Computed values

Q: What does r2SCAN+rVV10 give for La2SbP [#123]?
A: The states at Fermi level with spin-orbit coupling is 0.04 per eV per atom.

Task: estimate the r²SCAN result for YPtAu2 [#119].
Answer: states at Fermi level with spin-orbit coupling 0.30 per eV per atom

Task: estimate the r²SCAN result for Hf2RhPt5 [#55].
Answer: states at Fermi level with spin-orbit coupling 0.46 per eV per atom and cohesive energy with spin-orbit coupling 6.48 eV/atom

Q: What does r²SCAN give for γ′-WCo3?
A: The states at Fermi level with spin-orbit coupling is 0.33 per eV per atom and the cohesive energy with spin-orbit coupling is 5.22 eV/atom.

Task: estimate the r²SCAN result for NbIrZn2 [Pmmn].
Answer: states at Fermi level with spin-orbit coupling 0.26 per eV per atom and cohesive energy with spin-orbit coupling 4.29 eV/atom

Q: What does r²SCAN give for Ba2Pt4CuZn3 [P-4m2]?
A: The states at Fermi level with spin-orbit coupling is 0.27 per eV per atom.

Task: estimate the r²SCAN result for CaSbS3 [Pnma].
Answer: states at Fermi level with spin-orbit coupling 0.21 per eV per atom

Q: What does r²SCAN give for Pd8SiBi2 [#12]?
A: The states at Fermi level with spin-orbit coupling is 0.38 per eV per atom.